{"formula": "the gas-phase dissociation InMe2(acac)⁻ → InMe2⁻ + acac", "case": "acac: acetylacetonato", "xc": "ωB97M-V//ωB97X-D3(BJ)", "remark": "not checked against measurements", "energy of dissociation at 0 K [eV]": 3.07}